| Crystal | Symmetry | Theory | Result |
|---|---|---|---|
| Nb<sub>2</sub>VN<sub>3</sub> | P-6m2 | r²SCAN | magnetic moment 0.0 μB per atom |
| Cs<sub>3</sub>SI | P4/nmm | r²SCAN | bulk modulus 13 GPa |